Simulation summary

a-SiO2 with a surface OH coverage of 4.1 per nm², reaction OH* + benzotriazole → C6H4N3* + H2O, 1.45 nm² surface unit cell, gas-phase pressure of 10 Pa
functional: transition-state theory on optB88-vdW//r²SCAN+rVV10
remark: r2SCAN+rVV10 missed its lab check on sticking probabilities; one patch of a glass that a learned potential made; the slab has a lower form
Arrhenius activation energy of the reaction from the adsorbed state (250 °C): 1.33 eV
log10 of the rate constant of the reaction from the adsorbed state in s⁻¹ (250 °C): -0.1
log10 of the reverse rate constant in s⁻¹ (250 °C): 8.6
log10 of the reaction probability per collision (250 °C): -3.9

amorphous Si3N4 surface with 4.3 NH2 nm⁻² and 4.3 NH nm⁻², reaction N-H* + Si2H6 → N-SiH3* + SiH4, 1.16 nm² surface unit cell, gas-phase pressure of 10 Pa
functional: transition-state theory on optB88-vdW//r²SCAN+rVV10
remark: r2SCAN+rVV10 missed its lab check on sticking probabilities; a lower path may exist; its edge-sharing tetrahedra may be unusually reactive; one patch of a glass that a learned potential made; the slab has a lower form; with estimated vibrations
Arrhenius activation energy of the reaction from the adsorbed state (250 °C): 1.33 eV
log10 of the rate constant of the reaction from the adsorbed state in s⁻¹ (250 °C): -0.1
log10 of the reverse rate constant in s⁻¹ (250 °C): -5.4
log10 of the reaction probability per collision (250 °C): -11.4